When Zr2OF5 in I4/mmm, no. 139 is calculated with LAK (remark: doubtful: it includes the strain energy of another functional's geometry), the E_f is -3.86 eV per atom.
When Mn6CN2 in P-31m, no. 162 is calculated with HSE06 hybrid DFT, the calculated E_gap is 0.00 eV.
When Cs2CuNiCl6 in P-3m1, no. 164 is calculated with r²SCAN+SOC, the mean density of states in a window of roughly ±0.2 eV centred on EF is 0.518 states/eV per atom, the maximum site-projected spin moment is 1.581 Bohr magnetons and the largest magnitude of the atomic orbital moment μL is 0.082 Bohr magnetons.
When Pd4Ag5 in Immm, no. 71 (-1.5% biaxial strain in the (100) plane) is calculated with EAM (force field), the atomic volume is 15.6 A^3/atom.
We ran DFT (PBEsol) on MgTiS3 in C2/c (on the lattice of MgSiS3) and found that its orientationally averaged effective hole mass (harmonic average) is 1.219 m0.
We ran HSE06 hybrid DFT on Tl4SiGeS10 in P1, no. 1 (remark: doubtful: it includes the strain energy of another functional's geometry) and found that its E_f is -0.22 eV per atom.
We ran r2SCAN meta-GGA on Sr6AgIn in I4/mmm, no. 139 (+1.5% uniaxial strain along [110]) and found that its avg. transverse strain εT is -0.440 %.
When Fe2AgGa3 in P4/mmm, no. 123 (no spin) is calculated with DFT (PBEsol), the unit cell dimension a is 2.835 angstrom, the c is 9.783 angstrom, the theoretical density is 9.053 g/cc and the mean distance to the closest neighbouring atom is 2.512 angstrom.